rev-vdW-DF2 run on orthorhombic ordered SnS0.5Se0.5 (space group Amm2) finished: a = 4.194 Å, b = 4.186 Å, c-axis length = 11.61 Å, volumetric mass density = 5.676 g/cc, nearest-neighbor distance averaged over all atoms = 2.671 Å, mean layer spacing = 5.806 Å
DFT-PBE run on orthorhombic PdPtS2 (space group Pmmm), P incorporated on the S sublattice (P_S) (next to 1 Pd and 3 Pt), 8.33% P finished: a = 3.531 Å, b = 6.175 Å, c-axis length = 10.54 Å, avg. dopant–NN distance (4 neighbors) = 2.301 Å, ΔV/V (per-atom volumes) = 0.141 %
DFT-PBE run on C54 TiSi2, Sb incorporated on the Si sublattice (Sb_Si), under +2.4% of biaxial strain in the (001) plane, 25% Sb finished: a = 4.919 Å, b = 8.463 Å, c-axis length = 8.973 Å, avg. dopant–NN distance (10 neighbors) = 2.765 Å, ΔV/V (per-atom volumes) = 5.411 %
r²SCAN+D3(BJ) run on rhombohedral ordered InTe0.5Se0.5 (space group R3m) finished: a = 4.174 Å, c-axis length = 25.96 Å
DFT-PBEsol run on Hf2Au, (001) slab, about 12 Å thick finished: a = 3.206 Å, nearest-neighbor distance averaged over all atoms = 2.912 Å, vertical distance between the top and bottom atoms = 9.331 Å
DFT-PBE run on WMo2ReS8, ultrathin sheet finished: a = 3.236 Å, b = 11.06 Å, vertical distance between the top and bottom atoms = 3.116 Å
DFT-PBEsol run on tetragonal RuGa3 (space group P42/mnm), Pb incorporated on the Ga sublattice (Pb_Ga) (3-fold site), 8.33% Pb finished: a = 6.489 Å, c-axis length = 6.771 Å, avg. dopant–NN distance (3 neighbors) = 2.695 Å, ΔV/V (per-atom volumes) = 2.879 %
DFT-PBE run on cubic ordered Sn0.375Si0.125Ge0.5 (space group P-43m), Sb incorporated on the Sn sublattice (Sb_Sn), 1 in 12 finished: a = 6.076 Å, avg. dopant–NN distance (4 neighbors) = 2.718 Å, ΔV/V (per-atom volumes) = 0.965 %
DFT-PBEsol run on orthorhombic ordered Zr0.5Ti0.5Si2 (space group Amm2) finished: a = 3.605 Å, b = 3.592 Å, c-axis length = 14.02 Å
DFT (LDA) run on tetragonal ZrVC2 (space group P4/mmm), N incorporated on the C sublattice (N_C) (next to 4 V and 2 Zr), 1 in 16 finished: a = 3.170 Å, c-axis length = 4.334 Å, avg. dopant–NN distance (6 neighbors) = 2.309 Å, ΔV/V (per-atom volumes) = 2.638 %
DFT-r2SCAN run on Hf2CSn MAX phase, Al incorporated on the Sn sublattice (Al_Sn), 1 in 8 finished: a = 3.318 Å, c-axis length = 14.39 Å, avg. dopant–NN distance (12 neighbors) = 3.175 Å, ΔV/V (per-atom volumes) = -0.704 %
DFT-r2SCAN run on Ti3CN2 (space group C2/m) finished: a = 9.540 Å, b = 4.266 Å, c-axis length = 6.044 Å, volumetric mass density = 5.224 g/cc, nearest-neighbor distance averaged over all atoms = 2.117 Å, β angle of the conventional unit cell = 108.4 degrees
DFT-PBE run on hexagonal CaIn2 (space group P63/mmc), Sc incorporated on the Ca sublattice (Sc_Ca), 1 in 12 finished: a = 4.962 Å, c-axis length = 7.714 Å, avg. dopant–NN distance (14 neighbors) = 3.475 Å, ΔV/V (per-atom volumes) = -1.195 %
DFT-PBE run on trigonal CdZn5O6 (space group P3m1), P incorporated on the O sublattice (P_O) (site 4 of 6), 16.7% P finished: a = 3.352 Å, c-axis length = 17.39 Å, avg. dopant–NN distance (4 neighbors) = 2.359 Å, ΔV/V (per-atom volumes) = 8.408 %
r²SCAN+D3(BJ) run on NbWS2Se2 (space group Pm), P substituting for S (site 1 of 4), 12.5% P finished: a = 5.762 Å, b = 3.322 Å, c-axis length = 12.53 Å, avg. dopant–NN distance (3 neighbors) = 2.427 Å, ΔV/V (per-atom volumes) = -0.188 %
DFT-r2SCAN run on Nb3HfO8 (space group Immm), N substituting for O (site 3 of 5), 1 in 16 finished: a = 6.917 Å, b = 6.883 Å, c-axis length = 12.15 Å, avg. dopant–NN distance (3 neighbors) = 2.055 Å, ΔV/V (per-atom volumes) = 0.120 %